First-principles data

r²SCAN predicts that ordered Cu2ZnGeS2Te1.5Se0.5 in No. 1 has a ΔE_mix vs. C2 Cu2ZnGeS2Te2 and C2 Cu2ZnGeS2Se2 of 6.762 meV atom⁻¹.